## CaYPS (space group P4/mmm)
PBEsol results
density of electronic states g(E) within roughly 0.2 eV on either side of the Fermi level: 0.036 states/eV per atom
Voigt–Reuss–Hill shear modulus: 53.26 GPa
E$_{Hill}$: 129.7 GPa
C$_{11}$: 143.6 GPa
C$_{12}$: 65.58 GPa
C$_{13}$: 24.73 GPa

## SnInO$_3$Br (space group No. 47), +1.6% biaxial strain in the (001) plane
PBE results
remark: doubtful
density of electronic states g(E) within roughly 0.2 eV on either side of the Fermi level: 0.162 states/eV per atom

## Zn$_2$EuPAs (space group No. 156), +3.6% shear strain between [11-20] and [1-100]
revPBE results
remark: doubtful
density of electronic states g(E) within roughly 0.2 eV on either side of the Fermi level: 0.303 states/eV per atom
spin polarization near the Fermi level: 84.94 %

## ordered Hf$_{0.5}$Zr$_{0.5}$Si$_2$ (space group No. 38)
PBEsol results
density of electronic states g(E) within roughly 0.2 eV on either side of the Fermi level: 0.233 states/eV per atom

## ε-SnCu$_3$ (space group No. 59), +2.4% biaxial strain in the (001) plane
PBEsol results
density of electronic states g(E) within roughly 0.2 eV on either side of the Fermi level: 0.252 states/eV per atom
strain energy: 6.704 meV per atom
avg. in-plane stress (+ = tension): 3.161 GPa

## NaInO (space group No. 123), +0.75% biaxial strain in the (110) plane
PBE results
density of electronic states g(E) within roughly 0.2 eV on either side of the Fermi level: 0.220 states/eV per atom
strain energy: 0.788 meV per atom
avg. in-plane stress (+ = tension): 1.027 GPa

## PtCo$_3$GeSi$_3$ (space group No. 146)
WC results
density of electronic states g(E) within roughly 0.2 eV on either side of the Fermi level: 0.459 states/eV per atom

## In$_2$GdLu (space group No. 225)
PBE results
remark: doubtful
density of electronic states g(E) within roughly 0.2 eV on either side of the Fermi level: 0.703 states/eV per atom
spin polarization near the Fermi level: -22.39 %

## ordered Ta$_{0.5}$Nb$_{0.5}$SeTe (space group No. 156)
optB88-vdW results
density of electronic states g(E) within roughly 0.2 eV on either side of the Fermi level: 0.979 states/eV per atom

## PbSiGe$_6$ (space group No. 38), -1.6% uniaxial strain along [010]
PBEsol results
remark: doubtful: the k-mesh, or the interpolation on it, may be too coarse
density of electronic states g(E) within roughly 0.2 eV on either side of the Fermi level: 0.065 states/eV per atom

## NbSe$_2$ (space group No. 194)
GFN1-xTB (tight binding) results
density of electronic states g(E) within roughly 0.2 eV on either side of the Fermi level: 1.451 states/eV per atom

## WNbO4 (space group P-6m2)
r2SCAN+D3(BJ) results
density of electronic states g(E) within roughly 0.2 eV on either side of the Fermi level: 0.423 states/eV per atom

## hcp Tc, at 10 GPa
PBEsol results
density of electronic states g(E) within roughly 0.2 eV on either side of the Fermi level: 0.966 states/eV per atom
average Fermi velocity: 5.576 10⁵ m/s
temperature of fusion (T$_{fus}$): 2742 K
experimental value: Tc (hcp, P63/mmc) at ambient pressure: melting point = 2140 °C, or 2413 K

## Mo$_4$Ru (space group No. 139)
PBEsol results
density of electronic states g(E) within roughly 0.2 eV on either side of the Fermi level: 0.848 states/eV per atom

## Au$_2$YP$_2$ (space group No. 139)
PBE results
density of electronic states g(E) within roughly 0.2 eV on either side of the Fermi level: 0.418 states/eV per atom
free-carrier plasma energy averaged over all directions: 5.497 eV
ω$_p$ (basal plane): 4.004 eV
free-carrier plasma energy in the c direction: 7.653 eV
bulk resistivity × MFP, directional mean: 12.16 10⁻¹⁶ Ω m²
in-plane ρ$_0$ × λ (⊥ c): 20.66 10⁻¹⁶ Ω m²

## Rh$_3$Ru$_7$ (space group No. 187), +4.5% shear strain between [1-100] and [0001]
TPSS results
density of electronic states g(E) within roughly 0.2 eV on either side of the Fermi level: 1.005 states/eV per atom
shear stress: 5.569 GPa

## Ru$_4$WNbTa$_2$ (space group No. 99), at 4 GPa
PBEsol results
density of electronic states g(E) within roughly 0.2 eV on either side of the Fermi level: 0.938 states/eV per atom

## VWN2 (space group Imm2), +1% biaxial strain in the (010) plane
PBEsol results
density of electronic states g(E) within roughly 0.2 eV on either side of the Fermi level: 0.516 states/eV per atom
average Fermi velocity: 3.851 10⁵ m/s
strain energy: 4.451 meV per atom
avg. in-plane stress (+ = tension): 7.662 GPa

## InBPSb (space group No. 25)
PBEsol results
density of electronic states g(E) within roughly 0.2 eV on either side of the Fermi level: 0.469 states/eV per atom
average Fermi velocity: 6.446 10⁵ m/s

## TaSi$_3$C$_2$Ge$_2$ (space group No. 156), at 12 GPa
GFN1-xTB (tight binding) results
density of electronic states g(E) within roughly 0.2 eV on either side of the Fermi level: 0.486 states/eV per atom

## ordered Zr$_{0.8}$Ti$_{0.2}$N (space group No. 166), +1% biaxial strain in the (0001) plane, other dimensions held
PBEsol results
density of electronic states g(E) within roughly 0.2 eV on either side of the Fermi level: 0.355 states/eV per atom
strain energy: 4.128 meV per atom
avg. in-plane stress (+ = tension): 5.992 GPa

## NbCrN2 (space group P3m1)
PBE results
density of electronic states g(E) within roughly 0.2 eV on either side of the Fermi level: 0.527 states/eV per atom
average Fermi velocity: 3.372 10⁵ m/s
spin polarization near the Fermi level: -4.57 %
free-carrier plasma energy averaged over all directions: 4.019 eV
ω$_p$ (basal plane): 3.809 eV
free-carrier plasma energy in the c direction: 4.409 eV

## NbWS$_2$Se$_2$ (space group No. 156)
r2SCAN results
density of electronic states g(E) within roughly 0.2 eV on either side of the Fermi level: 0.451 states/eV per atom

## simple cubic Sn
PBEsol results
density of electronic states g(E) within roughly 0.2 eV on either side of the Fermi level: 0.602 states/eV per atom
average Fermi velocity: 13.08 10⁵ m/s

## TaP (space group P-6m2)
PBE results
density of electronic states g(E) within roughly 0.2 eV on either side of the Fermi level: 0.152 states/eV per atom
average Fermi velocity: 4.091 10⁵ m/s

## Ru3Si (space group Fm-3m)
PBEsol results
density of electronic states g(E) within roughly 0.2 eV on either side of the Fermi level: 1.359 states/eV per atom
average Fermi velocity: 2.318 10⁵ m/s
spin polarization near the Fermi level: 8.22 %
largest on-site spin moment: 0.943 Bohr magnetons

## GaInNSb (space group No. 160)
r2SCAN results
density of electronic states g(E) within roughly 0.2 eV on either side of the Fermi level: 0.196 states/eV per atom

## A15 AlNb$_3$ (space group No. 223)
optB88-vdW results
density of electronic states g(E) within roughly 0.2 eV on either side of the Fermi level: 1.491 states/eV per atom

## Pd$_2$RhIr (space group No. 12), -2% uniaxial strain along [001]
PBEsol results
density of electronic states g(E) within roughly 0.2 eV on either side of the Fermi level: 1.449 states/eV per atom
average Fermi velocity: 3.432 10⁵ m/s
strain energy: 5.844 meV per atom
uniaxial stress (tension positive): -6.690 GPa

## AgW$_4$Ta$_3$ (space group No. 6), at 10 GPa
LDA results
density of electronic states g(E) within roughly 0.2 eV on either side of the Fermi level: 0.656 states/eV per atom

## SnAuIn$_2$ (space group No. 156)
PBE results
density of electronic states g(E) within roughly 0.2 eV on either side of the Fermi level: 0.487 states/eV per atom

## ReWSe$_4$ (space group No. 187)
PBE+D3(BJ) results
density of electronic states g(E) within roughly 0.2 eV on either side of the Fermi level: 0.549 states/eV per atom
spin polarization near the Fermi level: 10.97 %